Simulation summary

clean InN(0001)-(2×2) with In adatoms, neutral Sn atom on In's site, 1.30 nm² slab cell
functional: RPBE//r2SCAN+rVV10
remark: r2SCAN+rVV10 missed its lab check; the polar slab has an unscreened field
E$_{seg}$(5→adatom) (negative = favourable): -0.15 eV
E$_{seg}$ from atomic layer 5 to a surface-layer site carrying an adatom (negative if favourable): -0.49 eV
segregation energy E$_{seg}$ in the third atomic layer relative to the fifth (negative if favourable): -0.16 eV